First-principles data

stannite-type ZnCu2GeTe4, Re at the Ge position, substitution level 1/5
functional: hybrid DFT (HSE06)
theoretical width of the largest electronic gap close to E_F: 0.344 eV
theoretical energy separation between the highest filled and lowest empty states: 0.000 eV

In2Ga2As3Sb in Fmm2, Si substituting for Sb, 1 in 4
functional: DFT (PBEsol)
ΔE_sub: 0.88 eV

intermetallic Ti6Ru5Ir in #71, Hf at the Ti position (next to 2 Ir and 6 Ru), substitution level 1/12
functional: hybrid DFT (HSE06)
ΔE_sub: 0.36 eV

TiPt9Cu2 in P4/mmm, neutral Pt vacancy (site 3 of 4), 48-atom cell, from the pure elements
functional: MACE-MPA-0 (machine-learned potential)
ΔE_f: 1.52 eV